C3H20N4Se10 [#42]; r2SCAN+D3(BJ) (remark: doubtful); hole effective mass mh* harmonically averaged over directions 2.728 m₀
Mg6S5Te [C2]; DFT-r2SCAN; mass density 2.474 g/cm^3; average nearest-neighbor distance 2.478 angstrom; unit-cell edge length a 12.93 angstrom; unit cell dimension b 5.786 angstrom; c-axis length 8.199 angstrom; conventional unit cell angle β 108.3 deg
GaAlBP3 [#8]; PET-OMAD-S (machine-learned potential); Debye temperature derived from elastic moduli 546.2 K
Cd5Zn2Te7 [R3m]; DFT-PBEsol; ΔHf -0.36 eV/atom